Within HSE06 on r2SCAN geometries, the recoil ejection of SiCl3 from the surface of Si(100)-(2×1), with one H on each dimer atom, then modified (added HCl: 5.1 per nm²) (kick along the outward normal to the group SiCl3 as a whole, which has 1 Si-Si bond to the surface and whose Si lies 1.07 Å below the highest atom, 1.18 nm² cell at 0 K) (remark: the same calculation in r2SCAN missed its lab check on differences between elements' cohesive energies) is found to have a neutral SiCl3 removal energy at frozen geometry of 2.85 eV.